| Crystal | Space group | Method | Remark | Elastic Debye temperature [K] |
|---|---|---|---|---|
| RhRb2CsF6 | R-3, #148 | DFT (r2SCAN) | - | 147.8 |
| Sn2ZrCaO7 | C2, #5 | DFT-PBEsol | - | 335.5 |
| HgZn2CoMg2 | C2/m, #12 | DFT-PBEsol | - | 327.2 |
| SnHf2Mg | P4/mmm, #123 | DFT (r2SCAN) | - | 284.8 |
| FeNaO3 | R-3c, #167 | DFT-PBEsol | not the ground state | 628.9 |
| AgRb2Br3Cl | Amm2, #38 | DFT-PBEsol | - | 129.4 |
| WRbCs2O3F3 | R3, #146 | PET-OMat-S (machine-learned potential) | - | 205.2 |
| HfZrMoAu | F-43m | DFT-PBEsol | - | 263.6 |
| SnPdLa | P63/mmc, #194 | DFT-PBEsol | - | 222.6 |
| Sn4CO | P2/m | DFT-PBEsol | - | 174.9 |
| K2Rb2CsH5 | C2/m, #12 | DFT-PBEsol | - | 212.7 |
| palladium diantimonide (PdSb2) | Pnnm, #58 | DFT-PBEsol | - | 236.1 |
| Li5Na3S4 | Pm, #6 | DFT-PBEsol | - | 362.5 |
| AgYSe2 | P-3m1, #164 | hybrid DFT (HSE06) | - | 185.7 |
| NbTa3CN3 | Pm, #6 | DFT-PBEsol | - | 615.9 |
| AlRh2Nb | P4/mmm, #123 | DFT-PBEsol | - | 474.2 |
| Rh2LaCa | Fm-3m, #225 | DFT-PBEsol | - | 176.1 |
| Hf2MoPd | P4/mmm | DFT-PBEsol | - | 284.9 |
| CdMgO2 | Pmmn, #59 | DFT-PBEsol | - | 503.8 |
| AlInBAs3 | P3m1, #156 | DFT-PBEsol | - | 325.8 |
| AlPtRuTi | P4mm, #99 | DFT-PBEsol | - | 388.8 |
| CoRuZrSc | P4mm, #99 | optPBE-vdW | - | 388.1 |
| Fe3Ni2Co | C2/m, #12 | SevenNet-0 (machine-learned potential) | - | 358.4 |
| Mg3MnSe4 | P-42m, #111 | MACE-MPA-0 (machine-learned potential) | - | 243.5 |